Computed values

Formula & Symmetry & Case & Theory & Remark & Result \\
\hline
aniline adsorbed on fluorinated α-Al2O3(0001), with 15.3 bridging F per nm² & - & coverage 0.73 per nm², intact & ωB97M-V//r2SCAN+rVV10 & not checked against measurements & adsorbate binding energy Eb (more negative = stronger binding) -0.55 eV \\
anatase titanium(IV) oxide & - & Mg–N defect pair (MgTi–NO), lowest-energy configuration for each charge state & r2SCAN & the supercell may bias an open shell's anisotropy; not checked against measurements & rate of change of formation energy with (001) in-plane biaxial tensile strain at charge 0 -127 meV/%; strain derivative of the defect formation energy for uniaxial stress along [100] (tensile strain positive), charge state 0, minimum over defect orientations -107 meV/%; highest slope of formation energy vs. tensile strain among defect orientations, uniaxial stress along [100], charge 0 5 meV/% \\
amorphous mixed oxide of indium, gallium and zinc in the atomic proportions 5:1:6 & - & Zn atom (neighbours O at 1.89, 1.95 and 2.05 Å; H at 1.67 Å; nearest metal In at 2.91 Å; 1.67 Å from the defect) at interstitial H (charge -1; as H on metal; nearest metals Zn at 1.7 Å, Zn at 1.8 Å, In at 2.6 Å, In at 2.9 Å and Ga at 3.0 Å) & r2SCAN ΔSCF & not checked against measurements; a learned potential made the glass; usually not the lowest form at this charge; without the cell's charged background, about 0.2 eV higher per unit of positive charge & Zn 2p BE shift vs. mean Zn BE of the defect-free film 0.09 eV \\
rutile SnO2 & P42/mnm & B on Sn's site & HSE06 & the host's gap may be too narrow; not checked against measurements & trap level Et − Ev (3+/2+) 0.64 eV; trap depth Ec − Et (3+/2+) 2.23 eV; trap level Et − Ev (2+/0) 1.22 eV; trap depth Ec − Et (2+/0) 1.64 eV; trap level Et − Ev (0/-) 1.41 eV; trap depth Ec − Et (0/-) 1.46 eV \\
the reaction (Cp)* → cyclo[CCHCHCHCH]* + H* on Ir(211) & - & - & RPBE//rev-vdW-DF2 & not checked against measurements & ΔEr (each adsorbed species calculated separately) 0.51 eV \\
a-InGaZnO4 & - & Ga atom (bonded to 5 O; 3.18 Å from the defect) at interstitial H (charge -1; as H on metal; nearest metals Ga at 1.6 Å, Zn at 2.9 Å, Ga at 3.2 Å, In at 3.2 Å and Ga at 3.3 Å) & HSE06 on r2SCAN geometries & such values missed their lab check; a learned potential made the glass; usually not the lowest form at this charge & quadrupole interaction constant C_Q of the ⁷¹Ga nucleus -20.8 MHz \\
amorphous SiO2 surface with an OH density of 4.1 nm⁻² & - & reaction O-H* + AlMe2(OiPr) → O-AlMe(OiPr)* + CH4 (AlMe2(OiPr) = isopropoxodimethylaluminium), 1.45 nm² supercell, gas pressure 10 Pa & transition-state theory on HSE06-D3(BJ)//r2SCAN+rVV10 & r2SCAN+rVV10 missed its lab check on sticking probabilities; one patch of a glass that a learned potential made; the adsorbed and transition states count from slightly different forms of the surface; the slab has a lower form; with estimated vibrations & log10(net TOF / s⁻¹) at 150 °C, without competing reactions 4.1; log10(net TOF / s⁻¹) at 250 °C, without competing reactions 4.3; log10(net TOF / s⁻¹) at 350 °C, without competing reactions 4.2; log10(net TOF / s⁻¹) at 450 °C, without competing reactions 3.8 \\
Si(111) with every top Si atom bearing a single H & - & etch step (*Si)GeBr3 + Br(g) → *Si• + GeBr4(g) (Br• breaking the last Ge-Si back bond, from the Ge side), 1.15 nm² slab cell & rev-vdW-DF2//r2SCAN+rVV10 & r2SCAN+rVV10 missed its lab check on barriers; a barrierless path may exist; semilocal DFT tends to lower or remove radicals' barriers; the saddle covers only a later part of the step; the saddle covers only part of the step & reverse barrier height referenced to the adsorbed products 0.51 eV \\